Formula; System; Method; Remark; Result
initially bare Ge(100), with buckled dimers (p(2×2)), after adsorbing 6.3 H per nm²; reaction H(g) → H(surface), 1.28 nm² cell; HSE06//r2SCAN+rVV10; r2SCAN+rVV10 missed its lab check on metals; cumulative average reaction energy up to this coverage, starting from zero -2.91 eV
initially bare anatase TiO2(101), after replacing 7.8 O per nm² by 2 F each; reaction O(surface) + 2 HF(g) → 2 F(surface) + H2O(g), 1.16 nm² cell; rev-vdW-DF2//r2SCAN+rVV10; "not checked against measurements; a rebuilt layer, which a real surface needn't reach"; "cumulative average reaction energy up to this coverage, starting from zero -1.11 eV; average reaction energy from 5.2 per nm² to this coverage -0.72 eV"
initially bare AlN(10-10), after replacing 1.1 N per nm² by 3 F each; reaction N(surface) + 3/2 F2(g) → 3 F(surface) + 1/2 N2(g), 0.93 nm² cell; r2SCAN+rVV10; not checked against measurements; cumulative average reaction energy up to this coverage, starting from zero -14.51 eV
rearranged, initially bare monoclinic HfO₂(001) surface at an adsorbed HBr coverage of 5.7 nm⁻²; reaction HBr(g) → HBr(surface, split or whole), in-plane supercell area: 1.05 nm2; r2SCAN+rVV10; "not checked against measurements; a rebuilt layer, which a real surface needn't reach"; "cumulative average reaction energy up to this coverage, starting from zero -1.78 eV; average reaction energy from 2.8 per nm² to this coverage -1.39 eV"
initially bare amorphous Al2O3, after replacing 2.7 O per nm² by 2 F each; reaction O(surface) + F2(g) → 2 F(surface) + 1/2 O2(g), 1.11 nm² cell; RPBE//r2SCAN+rVV10; "not checked against measurements; a rebuilt layer, which a real surface needn't reach; one patch of a glass that a learned potential made; the slab may be too thin"; cumulative average reaction energy up to this coverage, starting from zero -5.19 eV
initially bare Al(111), after adsorbing 14.5 Cl per nm²; reaction Cl(g) → Cl(surface), 0.83 nm² cell; RPBE//r2SCAN+rVV10; "r2SCAN+rVV10 missed its lab check; a rebuilt layer, which a real surface needn't reach"; cumulative average reaction energy up to this coverage, starting from zero -3.14 eV
bare Ru(0001) following oxygen adsorption, 7.9 × 10¹⁴ cm⁻² O added; reaction O(g) → O(surface), in-plane supercell area: 0.76 nm2; r2SCAN+rVV10; this method missed its lab check; cumulative average reaction energy up to this coverage, starting from zero -5.76 eV
bare Cu(111) following sulfur adsorption, 13.7 × 10¹⁴ cm⁻² S added; reaction H2S(g) → S(surface) + H2(g), in-plane supercell area: 0.66 nm2; RPBE//r2SCAN+rVV10; "r2SCAN+rVV10 missed its lab check; a rebuilt layer, which a real surface needn't reach"; cumulative average reaction energy up to this coverage, starting from zero -0.25 eV
(0001) face of 4H-SiC, each outermost silicon atom capped by one OH, after exchanging 3.1 OH per square nanometer for chlorine; reaction OH(surface) + HCl(g) → Cl(surface) + H2O(g), in-plane supercell area: 0.98 nm2; (RPA+rSE)@PBEsol//r2SCAN+rVV10; "r2SCAN+rVV10 missed its lab check on metals; on the hexagonally stacked one of this polytype's two terraces; the starting surface has a lower form"; cumulative average reaction energy up to this coverage, starting from zero 0.42 eV
initially clean amorphous InGaZnO₄ with 3.4 O atoms per nm² each replaced by 2 F; reaction O(surface) + 2 HF(g) → 2 F(surface) + H2O(g), in-plane supercell area: 1.16 nm2; r2SCAN+rVV10; "not checked against measurements; a rebuilt layer, which a real surface needn't reach; one patch of a glass that a learned potential made"; "cumulative average reaction energy up to this coverage, starting from zero -2.06 eV; average reaction energy from 1.7 per nm² to this coverage -1.98 eV"
initially bare RuAl(110), after adsorbing 8.0 O per nm²; reaction O(g) → O(surface), 1.00 nm² cell; rev-vdW-DF2//r2SCAN+rVV10; "r2SCAN+rVV10 missed its lab check; a rebuilt layer, which a real surface needn't reach; r2SCAN+rVV10's magnetism here may be an artefact"; cumulative average reaction energy up to this coverage, starting from zero -6.75 eV
O/diamond(100), coverage 4.0 O nm⁻², adsorbed on the clean 2×1 reconstruction with symmetric dimers; reaction O(g) → O(surface), in-plane supercell area: 1.01 nm2; RPBE//r2SCAN+rVV10; "r2SCAN+rVV10 missed its lab check on metals; a rebuilt layer, which a real surface needn't reach; its electronic state is in doubt; r2SCAN+rVV10's magnetism here may be an artefact"; cumulative average reaction energy up to this coverage, starting from zero -5.45 eV
hydroxylated bixbyite In₂O₃(111) slab with 3.4 OH_br per nm² plus 0.6 adsorbed HCl per nm²; reaction HCl(g) → HCl(surface, split or whole), in-plane supercell area: 1.78 nm2; HSE06//r2SCAN+rVV10; "not checked against measurements; a rebuilt layer, which a real surface needn't reach"; cumulative average reaction energy up to this coverage, starting from zero -1.89 eV
pristine m-ZrO₂(1̄11) after substitution of S for 1.5 O/nm²; reaction O(surface) + 1/2 S2(g) → S(surface) + 1/2 O2(g), in-plane supercell area: 1.33 nm2; RPBE//r2SCAN+rVV10; not checked against measurements; cumulative average reaction energy up to this coverage, starting from zero 1.38 eV
initially bare Mo(110), after adsorbing 21.5 F per nm²; reaction F(g) → F(surface), 0.84 nm² cell; rev-vdW-DF2//r2SCAN+rVV10; "r2SCAN+rVV10 missed its lab check; a rebuilt layer, which a real surface needn't reach"; cumulative average reaction energy up to this coverage, starting from zero -4.75 eV
initially bare InP(110), after adsorbing 10.9 Cl per nm²; reaction 1/2 Cl2(g) → Cl(surface), 1.47 nm² cell; HSE06//r2SCAN+rVV10; "r2SCAN+rVV10 missed its lab check on metals; a rebuilt layer, which a real surface needn't reach"; "cumulative average reaction energy up to this coverage, starting from zero -1.46 eV; average reaction energy from 8.2 per nm² to this coverage -1.16 eV"
TiN(100), bare before modification, with each of 5.6 N per nm² replaced by 2 O; reaction N(surface) + 2 H2O(g) → 2 O(surface) + NH3(g) + 1/2 H2(g), in-plane supercell area: 0.71 nm2; r2SCAN+rVV10; "not checked against measurements; a rebuilt layer, which a real surface needn't reach"; "cumulative average reaction energy up to this coverage, starting from zero -2.20 eV; average reaction energy from 2.8 per nm² to this coverage -2.80 eV"
monolayer MoS₂ with 0.7 × 10¹⁴ cm⁻² of adsorbed oxygen; reaction O(g) → O(surface), in-plane supercell area: 1.40 nm2; r2SCAN+rVV10; not checked against measurements; cumulative average reaction energy up to this coverage, starting from zero -3.39 eV
initially bare rutile SnO₂(110) surface at HCl coverage of 7.0 nm⁻²; reaction HCl(g) → HCl(surface, split or whole), in-plane supercell area: 1.29 nm2; HSE06//r2SCAN+rVV10; "not checked against measurements; a rebuilt layer, which a real surface needn't reach; sensitive to the slab's thickness"; "cumulative average reaction energy up to this coverage, starting from zero -1.30 eV; average reaction energy from 4.7 per nm² to this coverage -0.29 eV"
bare Pd(111) following hydrogen adsorption, 22.9 × 10¹⁴ cm⁻² H added; reaction H(g) → H(surface), in-plane supercell area: 0.79 nm2; RPBE//r2SCAN+rVV10; "r2SCAN+rVV10 missed its lab check; its electronic state is in doubt; r2SCAN+rVV10's magnetism here may be an artefact"; cumulative average reaction energy up to this coverage, starting from zero -2.47 eV
slab of GaN(0001) passivated with NH₂ on ¾ of its uppermost Ga atoms and NH₃ on the remaining ¼, after one-for-one replacement of NH₂ by F to a coverage of 2.9 F/nm²; reaction NH2(surface) + HF(g) → F(surface) + NH3(g), in-plane supercell area: 1.05 nm2; rev-vdW-DF2//r2SCAN+rVV10; "not checked against measurements; the polar slab has an unscreened field"; "cumulative average reaction energy up to this coverage, starting from zero -1.10 eV; average reaction energy from 1.0 per nm² to this coverage -1.02 eV"
initially bare wurtzite ZnO(10-10), after replacing 3.0 O per nm² by 2 Cl each; reaction O(surface) + 2 HCl(g) → 2 Cl(surface) + H2O(g), 1.34 nm² cell; rev-vdW-DF2//r2SCAN+rVV10; "not checked against measurements; a rebuilt layer, which a real surface needn't reach"; "cumulative average reaction energy up to this coverage, starting from zero -2.32 eV; average reaction energy from 1.5 per nm² to this coverage -2.42 eV"
rearranged hexagonal La₂O₃(0001) surface, hydroxylated with OH groups, with 10.0 Cl/nm² substituted one-for-one for OH; reaction OH(surface) + HCl(g) → Cl(surface) + H2O(g), in-plane supercell area: 1.20 nm2; HSE06//r2SCAN+rVV10; "not checked against measurements; a rebuilt layer, which a real surface needn't reach"; "cumulative average reaction energy up to this coverage, starting from zero -0.79 eV; average reaction energy from 7.5 per nm² to this coverage -0.96 eV"
initially bare Si(100), with buckled dimers (p(2×2)), after adsorbing 6.8 HBr per nm²; reaction HBr(g) → HBr(surface, split or whole), 1.18 nm² cell; r2SCAN+rVV10; "this method missed its lab check on metals; a rebuilt layer, which a real surface needn't reach"; "cumulative average reaction energy up to this coverage, starting from zero -1.93 eV; average reaction energy from 5.1 per nm² to this coverage -0.69 eV"
rearranged form of fluorinated β-Ga2O3(010), with terminal F and bridging F, after replacing 1.5 O per nm² by 2 F each; reaction O(surface) + F2(g) → 2 F(surface) + 1/2 O2(g), in-plane supercell area: 1.37 nm2; HSE06//r2SCAN+rVV10; not checked against measurements; cumulative average reaction energy up to this coverage, starting from zero -4.01 eV
bare Ni(111) following chlorine adsorption, 14.4 × 10¹⁴ cm⁻² Cl added; reaction HCl(g) → Cl(surface) + 1/2 H2(g), in-plane supercell area: 0.62 nm2; rev-vdW-DF2//r2SCAN+rVV10; "r2SCAN+rVV10 missed its lab check; a rebuilt layer, which a real surface needn't reach; its electronic state is in doubt"; cumulative average reaction energy up to this coverage, starting from zero -0.47 eV
bare Rh(111) following hydrogen adsorption, 1.3 × 10¹⁴ cm⁻² H added; reaction H(g) → H(surface), in-plane supercell area: 0.75 nm2; RPBE//r2SCAN+rVV10; "r2SCAN+rVV10 missed its lab check; its electronic state is in doubt; r2SCAN+rVV10's magnetism here may be an artefact"; cumulative average reaction energy up to this coverage, starting from zero -2.65 eV
bare TaN(100) in the cubic structure following chlorine adsorption, 1.3 × 10¹⁴ cm⁻² Cl added; reaction Cl(g) → Cl(surface), in-plane supercell area: 0.77 nm2; r2SCAN+rVV10; "not checked against measurements; the starting surface has a lower form"; cumulative average reaction energy up to this coverage, starting from zero -4.47 eV